{"formula": "hexagonal O7Si4Te", "sg": "#190", "xc": "DFT (r2SCAN)", "rigidity modulus [GPa]": 21, "modulus of elasticity in tension [GPa]": 44}
{"formula": "tetragonal AgBeNaS4Si", "sg": "#82", "xc": "DFT (r2SCAN)", "incompressibility [GPa]": 60}